crystal & symmetry & method & formation energy [eV/atom] \\
\hline
trigonal CaYInTe$_3$ & P3m1, #156 & r2SCAN & -1.4 \\
rhombohedral Hf$_2$ZrB$_4$N & R-3m, #166 & r2SCAN & -1.3 \\